Simulation summary

| Formula | Space group | System | Method | Result |
|---|---|---|---|---|
| rhombohedral Sb2Te3 | R-3m | V(Te)^0 center (6-fold site), periodic cell with 35 atoms | rev-vdW-DF2 | calculated gap between filled and empty levels 0.000 eV |
| orthorhombic ordered AlP0.75As0.25 | Amm2 | Al(As)^0 center, -1% biaxial (001) strain, 32-atom supercell, elemental reference states | DFT-PBE | defect formation energy 3.65 eV |